{"compound": "AlN(0001), with NH2 on three in four of the top Al atoms and NH3 on the rest, carrying the product of Ru(tmm)(CO)3 → Ru(tmm)(CO)2* + CO", "system": "reaction Ru(tmm)(CO)2* + H2 → Ru(tmm)(CO)2(H2) (which leaves the surface), 1.00 nm² cell, gas at 10 Pa", "method": "transition-state theory on rev-vdW-DF2//r2SCAN+rVV10", "remark": "not checked against measurements; the polar slab has an unscreened field; the precursor's own reaction is doubtful", "Arrhenius activation energy at 250 °C, relative to the adsorbed state [eV]": 0.77, "log10[k(250 °C)/s⁻¹] for the adsorbed precursor state reacting": 4.5, "log10 of the reverse rate constant in s⁻¹ at 250 °C": 6.9, "decadic logarithm of the reaction probability per incident molecule at 250 °C": -7.8}